PET-OMat-S (machine-learned potential) run on Zn4Se2STe in Pm (remark: doubtful: it includes the strain energy of another functional's geometry) finished: alloy formation enthalpy from the Pmm2 parent compounds Zn4Se3Te and Zn4S3Te = 2.849 meV/atom